Simulation summary

## orthorhombic In3Sc4Sn in #25
r2SCAN meta-GGA results
Sc 3d projected DOS at the Fermi level (states/eV per Sc atom): 1.27
In 5s projected DOS at the Fermi level (states/eV per In atom): 0.014
In 5p projected DOS at the Fermi level (states/eV per In atom): 0.38
Sn 5s projected DOS at the Fermi level (states/eV per Sn atom): 0.010
Sn 5p projected DOS at the Fermi level (states/eV per Sn atom): 0.23

## monoclinic GeNiO6Tl2 in #12
HSE06 hybrid DFT results
maximum absolute site-projected moment within Ni spheres: 1.72 μ_B

## monoclinic CrSe2Sn in #11
r²SCAN+rVV10 results
main component Vzz of the EFG tensor at Cr: 0.57 ×10²¹ V/m²
Cr-site field-gradient asymmetry parameter: 0.58
magnitude of CQ(Cr): 2.08 MHz
highest nuclear quadrupole resonance frequency of chromium: 1.09 MHz
main component Vzz of the EFG tensor at Sn: 7.96 ×10²¹ V/m²
Sn-site field-gradient asymmetry parameter: 0.17

## monoclinic La6N5S in #12
r2SCAN meta-GGA results
E_form: -1.66 eV per atom

## SmPtF7 in P21/c
r2SCAN meta-GGA results
average electron effective mass: 8.90 m0

## monoclinic F5Li2MoO in #8
r²SCAN+U results
hole effective mass at 9° from [101]: 12 m0
b-axis hole effective mass: 12 m0
hole effective mass at 5° from [10−1]: 35 m0

## ZrNiGa in P-62m
r2SCAN meta-GGA results
reflectance (λ = 450 nm): 53 %
reflectance (λ = 550 nm): 55 %
reflectance (λ = 633 nm): 57 %
reflectance (λ = 650 nm): 57 %

## tetragonal CeF8K2Na in #119
r2SCAN meta-GGA results
net magnetic moment μ: 0.08 μB per atom

## rhombohedral CuMg2Zn3 in #166
r2SCAN meta-GGA results
average net Bader charge per Mg atom: 1.56 e
average net Bader charge per Cu atom: -0.92 e
average net Bader charge per Zn atom: -0.73 e

## orthorhombic BaCr2La2O9Ti in #65
r²SCAN+U results
main component Vzz of the EFG tensor at Ti: -1.43 ×10²¹ V/m²
Ti-site field-gradient asymmetry parameter: 0.24
magnitude of CQ(Ti): 8.54 MHz
highest nuclear quadrupole resonance frequency of titanium: 1.82 MHz

## wurtz-stannite Cu2MnS4Si
r2SCAN meta-GGA results
mean Mn spin moment together with the spin it induces in its surroundings: 5 μ_B

## orthorhombic B4Rh6SrY in #47
r2SCAN meta-GGA results
bulk modulus B: 207 GPa

## monoclinic As3Ge2Sn in #12
r²SCAN + spin-orbit coupling results
spin-orbit-induced spin splitting in the valence band: 0.00 meV
valence-band spin-splitting coefficient α: 0.00 eV Å
SOC-induced conduction-band spin splitting: 0.00 meV
conduction-band spin-splitting constant α: 0.00 eV Å

## orthorhombic As4Ti4Zr3 in #71
r2SCAN meta-GGA results
perceptual lightness L*: 76
CIELAB a*: 1
b*: 4
metric chroma C*ab: 4

## orthorhombic As2BaNa in #62
r²SCAN+rVV10 results
main component Vzz of the EFG tensor at Na: 1.07 ×10²¹ V/m²
Na-site field-gradient asymmetry parameter: 0.93
magnitude of CQ(Na): 2.68 MHz
highest nuclear quadrupole resonance frequency of sodium: 1.52 MHz
main component Vzz of the EFG tensor at Ba: 6.50 ×10²¹ V/m²
Ba-site field-gradient asymmetry parameter: 0.78

## triclinic Nb2O23Rb4Si8 in #2
r2SCAN meta-GGA results
shear elastic modulus: 36.9 GPa
modulus of elasticity in tension: 87.5 GPa
Poisson's ratio ν: 0.19
mass density: 3.40 g/cc
bulk modulus (K): 42.5 GPa
universal elastic anisotropy (AU): 1.3

## trigonal BiBr6NiRb in #149
HSE06 hybrid DFT results
calculated smallest valence-to-conduction band separation at the same k-point: 3.48 eV
calculated energy gap including spin-orbit interaction: 3.27 eV

## tetragonal AuRh2Ru in #123
r2SCAN meta-GGA results
ρ × λ (worst axis): 9.28 ×10⁻¹⁶ Ω m²

## orthorhombic Ag5AlMg2 in #55
r2SCAN meta-GGA results
unscreened plasma energy of the conduction electrons: 7.39 eV
minimum unscreened plasma energy over polarizations: 7.04 eV
ħω of the lowest plasmon: 8.29 eV
−ε1/ε2 at 633 nm: 0.86
opaque-surface solar absorptance α_sol: 21 %
visible transmittance T_vis at a film thickness of 10 nm: 25 %

## monoclinic ordered Hf0.5Zr0.5Se3 in #6
HSE06 hybrid DFT results
calculated electronic band gap: 0.99 eV

## orthorhombic AsBa2InS5 in #36
r²SCAN+rVV10 shifted to the HSE06 gap results
calculated onset–gap separation (E_onset − E_gap): 0.69 eV
energy at which direct absorption first reaches 10 per micrometre: 2.95 eV
direct-transition absorption coefficient α(589 nm): 0.00 per μm
ideal solar cell efficiency for a 0.5 μm thick absorber with direct absorption only: 6.9 %

## CuRh2F11 in Iba2
r²SCAN+U+rVV10 results
mean atomic volume: 13.7 Å^3/atom

## tetragonal CuGe4Ir3Sr2 in #115
r2SCAN meta-GGA results
ρ × λ (worst axis): 45.5 ×10⁻¹⁶ Ω m²

## rhombohedral Ni3Pt3Rh in #148
r2SCAN meta-GGA results
D(EF) with spin-orbit interaction: 1.01 per eV per atom
cohesive energy Ec including the spin-orbit interaction: 4.97 eV per atom